When NiRh4Ir7 [#2] is calculated with r2SCAN meta-GGA, the field gradient's asymmetry (Ni) is 0.21. When La2NiIr4P3 [P-4m2] is calculated with r2SCAN meta-GGA, the field gradient's asymmetry (La) is 0.14. We ran r2SCAN meta-GGA on La2Ir2Cu [#71] and found that its field gradient's asymmetry (La) is 0.01, its field gradient Vzz (Ir) is 38.8 ×10²¹ V/m² and its field gradient's asymmetry (Ir) is 0.64. When W2RhPt5 [#38] is calculated with r2SCAN meta-GGA, the field gradient's asymmetry (Rh) is 0.67. When ordered SrPt3Ge0.5Si0.5 [#12] is calculated with r2SCAN meta-GGA, the field gradient's asymmetry (Si) is 0.03. We ran r2SCAN meta-GGA on Ba2MgAu3As4 [P-4m2] and found that its field gradient's asymmetry (Mg) is 0.00. We ran r2SCAN meta-GGA on Y3AuAl3Sn2 [#189] and found that its field gradient's asymmetry (Y) is 0.82, its field gradient Vzz (Au) is -7.62 ×10²¹ V/m², its field gradient's asymmetry (Au) is 0.00, its quadrupole coupling size (Au) is 101 MHz and its highest NQR line (Au) is 50.4 MHz. When CsPuSF2 [#63] is calculated with r2SCAN meta-GGA, the field gradient's asymmetry (S) is 0.13. When Mn2RhPt [P4/mmm] is calculated with r2SCAN meta-GGA, the field gradient's asymmetry (Mn) is 0.09. When Ni3Ir [#194] is calculated with r2SCAN meta-GGA, the field gradient's asymmetry (Ni) is 0.28, the field gradient Vzz (Ir) is 1.04 ×10²¹ V/m² and the field gradient's asymmetry (Ir) is 0.00. We ran r2SCAN meta-GGA on CaLa3Pt3 [R-3] and found that its field gradient's asymmetry (La) is 0.78. We ran r2SCAN meta-GGA on Li5MgAu6 [#10] and found that its field gradient's asymmetry (Mg) is 0.20. We ran r2SCAN meta-GGA on Ta2Ni3Pt2 [#12] and found that its field gradient's asymmetry (Ta) is 0.20, its field gradient Vzz (Pt) is -8.92 ×10²¹ V/m² and its field gradient's asymmetry (Pt) is 0.55. We ran r2SCAN meta-GGA on Y2Ru4IrB4 [#69] and found that its field gradient's asymmetry (B) is 0.37. We ran r2SCAN meta-GGA on RhPtGe2 [#26] and found that its field gradient's asymmetry (Rh) is 0.17, its field gradient Vzz (Pt) is 10.6 ×10²¹ V/m² and its field gradient's asymmetry (Pt) is 0.50. We ran r2SCAN meta-GGA on LaRhAu [#51] and found that its field gradient's asymmetry (Rh) is 0.70.